Calculated properties

Formula & Space group & Functional & Result \\
\hline
PdSbTe4 & P2/m & r²SCAN+rVV10 & interband ε2 (0.5 eV) 105; interband ε2 (0.75 eV) 71; interband ε2 (1 eV) 60; interband ε2 (1.25 eV) 55; interband ε2 (1.5 eV) 38; interband ε2 (2 eV) 16 \\
Mg4Ru2GeSi & P-6m2, No. 187 & r²SCAN & nearest neighbours (Ru–Ge) 2.43 Å; nearest neighbours (Ru–Si) 2.43 Å; nearest neighbours (Mg–Ru) 2.84 Å; nearest neighbours (Mg–Mg) 2.85 Å \\
Cu3ZnV4O14 & P1, No. 1 & r²SCAN & elastic constant (C24) -13.6 GPa; elastic constant (C25) 2.3 GPa; elastic constant (C26) -21.5 GPa; elastic constant (C34) -26.8 GPa; elastic constant (C35) -23.7 GPa; elastic constant (C36) -19.1 GPa \\
Y3Pt3Si2 & Pnma, No. 62 & r²SCAN & mean Bader charge (Y) 1.75 e; mean Bader charge (Pt) -1.97 e; mean Bader charge (Si) 0.33 e \\
Tl6SCl4 & P4/mnc, No. 128 & HSE & calculated band gap 2.09 eV \\
La2Y2In3 & Cmmm, No. 65 & r²SCAN & electrons per atom (filled shells, La 5d) 2.2; band centre from the Fermi level (filled shells, La 5d) -1.13 eV; electrons per atom (filled shells, La 4f) 0.1; band centre from the Fermi level (filled shells, La 4f) -0.86 eV; electrons per atom (filled shells, Y 4d) 2.1; band centre from the Fermi level (filled shells, Y 4d) -1.85 eV \\
Ir2PdSn4 & R-3m, No. 166 & r²SCAN & interband ε2 (0.5 eV) 53; interband ε2 (0.75 eV) 41; interband ε2 (1 eV) 24; interband ε2 (1.25 eV) 18; interband ε2 (1.5 eV) 14; interband ε2 (2 eV) 14 \\
LaZn2Sb2 & Cmcm, No. 63 & r²SCAN & mean Bader charge (La) 1.48 e; mean Bader charge (Zn) 0.11 e; mean Bader charge (Sb) -0.84 e \\
C2H10MgN8O4 & P21/c, No. 14 & r²SCAN+rVV10 & calculated least direct gap 5.61 eV \\
NiPtCu & I4mm, No. 107 & r²SCAN & net moment 0.32 μB per atom \\
Cu7Zn2Al2 & Imm2, No. 44 & r²SCAN & states at the Fermi level per eV per atom of its element (Cu 3d) 0.087; states at the Fermi level per eV per atom of its element (Zn 3d) 0.009; states at the Fermi level per eV per atom of its element (Al 3p) 0.48 \\
CaFeSi2O6 & C2/c & r²SCAN+U & electron mass (along c) 5.5 m_e; electron mass (along b) 13 m_e; electron mass (normal to the bc plane) 15 m_e \\